Calculated properties

According to r2SCAN+rVV10, the (100) surface plane of cubic TiW in Fd-3m has a surface energy of 2.95 J m-2.